We ran PBEsol on HSE06 geometries on Ir in an interstitial position (Ir_i) in alpha-quartz silica (charge +1, spin 1, about C2 symmetry, nucleus: O with 2 Si at 1.63 Å, 2.67 Å from the atom with the most spin, mean of 2 alike) and found that its ¹⁷O Fermi contact term is -19.7 MHz, its ¹⁷O anisotropic hfi parameter (A∥ − a)/2 is -5.25 MHz, its ¹⁷O quadrupolar coupling constant C_Q is -4.98 MHz and its N↑ − N↓ in the atom's Voronoi cell is 0.079 electrons.
We ran RPBE on rescaled rev-vdW-DF2 geometries on O in place of one Ti atom 1.0 Å below the Si-terminated C49-TiSi2(021) surface (axes a < c < b, O relaxes off the site) (remark: the same calculation in rev-vdW-DF2 missed its lab check on pure metals; the real surface would probably be partly covered by its own adatoms) and found that its formation energy of substitutional O on the Ti site relative to H2O(g) − H2(g) and Ti(s) is 2.14 eV and its E_segr from a like site at 4.5 Å depth to this site (negative if exothermic) is -1.57 eV.
When the reaction SiCl4 → SiCl3* + Cl* on amorphous Al2O3 film surface with an areal OH density of 7.2/nm² (1.11 nm² slab cell, gas phase at 10 Pa) is calculated with transition-state theory on r2SCAN+rVV10 (remark: this method missed its lab check on sticking probabilities; a higher saddle may lie on the way; includes a surface proton's move; one patch of a glass that a learned potential made; other bonds change too; the slab has a lower form; with estimated vibrations), the log10 of the forward prefactor in s⁻¹ at 250 °C, with the adsorbed state as the initial state is 12.5 and the lg(k/s⁻¹) for the reaction starting from the adsorbed state, 250 °C is 10.9.
When the intermediate in the aqueous cleavage of the Ge-O bond of Ge(OH)3-OSi(OH)3 (a cluster model of SiGe's oxide) by F⁻ (3 further explicit waters, etchant at 1 mol/L, associative path; at this point: adduct) is calculated with B3LYP-D4/C-PCM, the d(Ge–O) for the bond to the leaving group is 1.842 angstrom, the germanium–fluorine distance in the new bond is 1.894 angstrom and the new bond–leaving group bond angle is 179 degrees.
When gaseous FeCp(CO)2⁻ (singlet, anion of: dicarbonyl(cyclopentadienyl)iron) is calculated with PBE0-D3(BJ)//ωB97X-D3(BJ) (remark: the triplet is spin-contaminated, so the true gap may differ much), the relative electronic energy of the triplet (singlet = 0) is 0.56 eV.
We ran rev-vdW-DF2 on CH3C(C)C(CH)(CH3)O adsorbed on Ru(0001) and found that its q_ads (Bader) is -1.29 e, its work function change upon adsorption at one adsorbate per 1.02 nm² is -0.69 eV and its largest harmonic frequency of the adsorbed species is 3025 cm^-1.
We ran B2GP-PLYP-D3(BJ)//ωB97X-D3(BJ) on gaseous VI (name: vanadium monoiodide) (remark: not checked against measurements; not a one-electron transition, so may not be a spectrum's first strong band) and found that its vertical ionization energy is 7.21 eV.
When diffusion of the O vacancy in bulk monoclinic ZrO2 (charge state +2) is calculated with GGA-PBEsol (remark: not checked against measurements; no finite-size charge correction), the activation barrier for migration is 0.68 eV.
We ran r2SCAN meta-GGA on an In atom (neighbours O at 2.07, 2.11, 2.12 and 2.29 Å; H at 2.40 Å; nearest metal Zn at 2.90 Å; 1.94 Å from the defect) at an O vacancy holding one H (charge 0; as H on metal; the missing O was bonded to 2 In, 1 Ga and 1 Zn; nearest metals Zn at 1.9 Å, In at 1.9 Å, Zn at 2.7 Å, In at 2.7 Å and In at 3.5 Å) in a-In–Ga–Zn–O with cation ratio In:Ga:Zn = 4:1:1 (remark: not checked against measurements; a learned potential made the glass; it may ionize in a larger cell; this method's Ga and In couplings were 30 to 70% too small in two measured radicals; the isotropic part lacks core polarization; this form is never the stable one in HSE06) and found that its ¹¹⁵In isotropic hyperfine coupling constant is 1502 MHz, its ¹¹⁵In HFCC (smallest-magnitude principal component) is 1450 MHz, its middle eigenvalue of the In-115 hyperfine matrix (ordered by magnitude) is 1452 MHz and its strongest principal hyperfine coupling to the indium-115 nucleus is 1604 MHz.
We ran PBE0-D3(BJ) on the gas-phase reaction IrF2 → IrF + F and found that its length of the Ir-F bond to the dissociating ligand before dissociation is 1.836 angstrom, its total Wiberg-Mayer bond index to the leaving ligand is 0.74, its compliance-based force constant of the bond that breaks is 498 N/m, its Bader charge of the leaving ligand in the reactant is -0.60 e and its electronic dissociation energy to unrelaxed fragments is 504 kJ/mol.
We ran rev-vdW-DF2 on the reaction Al(CH3CH(CH2)CH3)(Cp)* → Al(Cp)* + CH3CH(CH2)CH3* on Al-terminated Al3Ta(110) (remark: this method missed its lab check; an earlier saddle may be higher) and found that its activation energy from the adsorbed reactant is 0.46 eV.
We ran HSE06 (relaxed in HSE06) on a single H2O inserted into amorphous In-Ga-Zn oxide (1:3:2 cation ratio) as an intact molecule or an OH pair (at a site beside a void where it rests at charge 0 as two hydroxyls, with O bonded to Ga at 1.81 Å, Zn at 1.97 Å, and O bonded to Ga at 1.91 Å, Ga at 2.05 Å, Zn at 2.24 Å, Fermi level at the conduction band minimum, against water vapour) (remark: a learned potential made the glass; not checked against measurements, and a related check on crystals missed; without dispersion; one site in one model) and found that its E_f (q = 0) is -0.58 eV.
When heavily yttrium-doped ZnO (P63mc, 2.78% of the zinc replaced, 1.2×10²¹ dopant atoms/cm³) (periodic neutral impurities, r2SCAN lattice of the undoped host, spin-orbit coupling neglected) is calculated with r2SCAN meta-GGA (remark: not checked against measurements), the free-electron density normalized to the dopant density (n/N_dop) is 1.
When tetragonal palladium(II) oxide (space group P42/mmc, #131) (r2SCAN-optimized geometry) is calculated with r2SCAN + Boltzmann transport with a constant mean free path (remark: not checked against measurements; it has a gap, or nearly one, in some functional, so may be no metal), the relative resistivity change in a transverse magnetic field (orbital effect, averaged over three axes, B times mean free path of 100 T nm) is 4.0 %, the relative resistivity change in a transverse magnetic field (orbital effect, averaged over three axes, B times mean free path of 1000 T nm) is 120 %, the longitudinal orbital MR (three-axis average, field × mean free path = 100 T nm) is 1.5 % and the longitudinal orbital MR (three-axis average, field × mean free path = 1000 T nm) is 21 %.
When V_Si near the fully strained Si0.75Ge0.25/Si(001) heterointerface (2.0 Å into the Si from interface 1, at a site bonded to 4 Si, Fermi level at the VBM of Si0.75Ge0.25, against Si) is calculated with HISS (remark: one site in one model; a nearby site is lower; a lower state of another sort isn't counted; not checked against measurements), the E_f (q = +2) is 4.72 eV, the E_f (q = +1) is 4.56 eV, the E_f (q = 0) is 4.73 eV and the E_f (q = -1) is 5.33 eV.
We ran optB88-vdW//r2SCAN+rVV10 on the reaction Ru(tmm)(CO)3 → Ru(tmm)(CO)2* + CO* (Ru(tmm)(CO)3 = tricarbonyl(trimethylenemethane)ruthenium) at a full inhibitor layer of 1,2,4-triazole (bound by triazole → C2H2N3* + ½ H2; 5.6 per nm²) on bare TiN(100) slab (1.78 nm² of surface per supercell) (remark: not checked against measurements; from a constrained structure, not a true saddle) and found that its apparent barrier (transition state vs. separated reactants) is 3.47 eV, its E_a from the adsorbed state is 4.21 eV and its increase in TS energy caused by the inhibitor, relative to the uninhibited surface, each at its best site is 4.04 eV.
We ran scalar-relativistic ωB97M-V on an isolated pair of neutral Cr and Hf atoms (lowest electronic state found, spin-unrestricted) (remark: unlike r2SCAN's) and found that its net number of unpaired electrons at 0.3 Å is 0.00 and its net number of unpaired electrons at 0.35 Å is 0.00.
When the reaction OH* + PhPO3H2 → C6H6O3P* + H2O (PhPO3H2 = phenylphosphonic acid) on amorphous HfO2 film surface with an areal OH density of 6.7/nm² (1.19 nm² of surface per supercell) is calculated with optB88-vdW//r2SCAN+rVV10 (remark: not checked against measurements; one patch of a glass that a learned potential made; other bonds change too), the reaction energy between isolated reactants and isolated products is -0.11 eV and the energy required to desorb the gaseous product is 2.03 eV.
When the initial uptake of bis(ethylcyclopentadienyl)ruthenium after the inhibitor (dimethylamino)trimethylsilane (100 Pa; a full layer wherever it stays) on TiN(111), with a full layer of O in the places of the next N, and H on one O in three versus methylated amorphous SiO2 (a model of SiOCH), with 2.8 Si-CH3 and 1.4 OH per nm² (precursor gas at 10 Pa) is calculated with transition-state theory on optB88-vdW//r2SCAN+rVV10 (no better than guessing on published processes) (remark: r2SCAN+rVV10 missed its lab check on sticking probabilities; first steps on ideal surfaces, not a film's selectivity; one patch of a glass that a learned potential made; the limits are for a further step that takes 1 s or no time; the slab may have a lower form; this approach missed its lab check on selectivity; uptake on oxidised TiN is rough), the lower limit of log10 of the uptake rate on oxidized TiN over that on SiOCH at 150 °C is 12.2 and the upper estimate of the log10 relative uptake rate, surface-oxidized TiN versus SiOCH, at 150 °C is 24.5.
We ran r2SCAN meta-GGA on H_i point defect near the interface of a-HfO2 on a-SiO2 (within amorphous SiO2, 0.5 Å off interface 2, attached to 1 O in charge state q = +1, to 1 Si in charge state q = -1) (remark: one site in one model; the same calculation in HSE06 missed its lab check) and found that its E_t − E_v (+1/-1), a-HfO2 is 3.24 eV.
We ran ωB97M-V without VV10//ωB97X-D3(BJ) on gaseous V(NEtMe)4 (name: tetrakis(ethylmethylamido)vanadium) and found that its permanent dipole moment is 0.14 D.
We ran rev-vdW-DF2 on the reaction Ni(cyclo[C(CHCH3)CHCHCHCH])* → Ni* + cyclo[C(CHCH3)CHCHCHCH]* on Ni/Si-terminated NiSi(111) (remark: this method puts whole depositions too far uphill) and found that its reaction energy with each species adsorbed separately is 0.47 eV.
When one V atom on free-standing monolayer 1H-WS2 with two S vacancies, one in each face and as close as they can be (where it lands) is calculated with r2SCAN+rVV10 (remark: this method missed its lab check), the atom–sheet distance, measured from the sheet's mid-plane is 1.90 angstrom.
When the B–Al complex (BSi–AlSi) in Si (silicon) (charge -1, spin 1/2, about C3v symmetry, nucleus: Si with 4 Si at 2.36 to 2.40 Å, 3.61 Å from the atom with the most spin, mean of 3 alike) is calculated with DD-PBE0 on HSE06 geometries (remark: probably depends on the cell's size), the N↑ − N↓ in the atom's Voronoi cell is 0.039 electrons.
We ran B2GP-PLYP-D3(BJ)//ωB97X-D3(BJ) on the ionizing collision of an electron with a free PO2I molecule producing POI + O⁺ + 2e (remark: not checked against measurements) and found that its 0 K thermochemical limit for the reaction is 18.61 eV.
We ran GGA-PBEsol on t-phase ZrO2 (space group P42/nmc) with 6.25 cation% Sc and 3.12 cation% Mo (stress-free, Zr29Sc2MoO64 SQS supercell, one configuration) (remark: the same calculation in r2SCAN+rVV10 missed its lab check) and found that its ε_r^S (static, mean) is 45.9, its smallest principal component of the clamped static dielectric tensor is 21.4, its middle principal static relative permittivity at fixed strain is 58.0 and its largest principal static dielectric constant at fixed strain is 58.4.
We ran harmonic transition-state theory on optB88-vdW//rev-vdW-DF2 on the dissociation of adsorbed SiI2CH3 into adsorbed CH3 and SiI2 on the Si-terminated NbSi2(10-12) surface (remark: the same calculation in rev-vdW-DF2 missed its lab check on barriers; the surface itself rearranges) and found that its log10(k_rev/s⁻¹) at 300 °C, per site at unit coverages is 2.8.
When Se on P's site at the coherent twin boundary on (111) in InP (indium phosphide) (space group F-43m, #216) (polar rotation twin boundary, defect charge +1, with respect to the same defect in the bulk on the lower-energy side) is calculated with HSE06 on r2SCAN geometries (VASP) (remark: not checked against measurements; uncertain by about 0.005 eV from the potential step across the fault), the site energy at 1.3 Å from the fault center toward the cation face (hexagonal stacking) is -0.006 eV and the segregation energy E_seg (negative if favorable) in locally cubic stacking, 2.1 Å from the fault center on the anion-face side is 0.015 eV.
We ran ωB97M-V/SMD//B3LYP-D4 with no outer waters on the HfF2(OH)4²⁻ ion in water solution (octahedrally coordinated, singlet spin state) and found that its highest occupied molecular orbital (HOMO) energy is -9.946 eV, its LUMO energy (may be a diffuse state) is 0.921 eV, its continuum solvation free energy ΔG_solv is -897.0 kJ/mol and its dipole moment about the center of mass is 4.30 D.
We ran ωB97M-V/SMD//B3LYP-D4 with 12 explicit outer waters on the aqueous half-reaction [SnCl4(OH)2]²⁻ + 2 H⁺ + 2 e⁻ ⇌ [SnCl4]²⁻ + 2 H2O (remark: the method's mean absolute error on like measurements is 0.19 V; a species may have a lower form) and found that its standard electrode potential relative to the standard hydrogen electrode (SHE) is 0.25 V.
We ran rev-vdW-DF2 on a 6-atom Cu cluster on bare Si0.5Ge0.5(100), with buckled dimers (p(2×2)) (most stable structure located, not reacted with the substrate) (remark: the same calculation in r2SCAN+rVV10 missed its lab check; an atom lies within the surface; a cluster reacted with the surface in this method) and found that its binding energy per atom relative to isolated adatoms (positive = bound) is 0.60 eV, its energy per atom relative to the bulk metal is 0.54 eV, its mean adsorption energy per atom relative to free atoms (positive = exothermic) is 3.06 eV, its E_frag (4 + 2 atoms, fragments adsorbed) is 0.43 eV and its E_frag (3 + 3 atoms, fragments adsorbed) is 0.74 eV.
When one Ar atom in a-SiOCN containing 11 at.% H (Si40O40N18C10H14 cell) (at the bottleneck window of one cell, a ring made up of 9 Si, 2 C, 4 N and 3 O, centered 1.92 Å from the nearest atom of the guest-free glass, shortest contact r(Ar···H) = 2.41 Å) is calculated with r2SCAN+rVV10 (remark: not checked against measurements; the glass is a bond-switching model), the energy barrier for permeation from the gas phase to the highest saddle point on the most favourable path through the glass is 1.20 eV, the bottleneck energy of the easiest diffusion path through the glass, relative to the most stable site is 1.48 eV and the zero-point energy correction to the permeation barrier is 0.03 eV.